1. tetragonal Ag₄Zn₅ (space group No. 139), (100) surface plane, 12.4 Å thin film: hybrid DFT (HSE06) (remark: doubtful: it includes the strain energy of another functional's geometry) surface energy 0.99 J/m2
2. WMnFeAl (space group F-43m), (110) surface, 8.2 Å film: SOGGA work function 4.93 eV
3. spinel CdAl2O4 (space group Fd-3m): SCAN+rVV10 volume 10.4 Å³/atom
4. cubic IrSn₂ (space group No. 225), Mn incorporated on the Sn sublattice, site fraction 1/16: hybrid DFT (HSE06) density of states within about 0.4 eV of the Fermi level 0.386 states/eV per atom, spin polarisation near the Fermi level 5.03 %, net spin moment of the cell 3.962 μB, largest spin moment on one atom 4.455 μB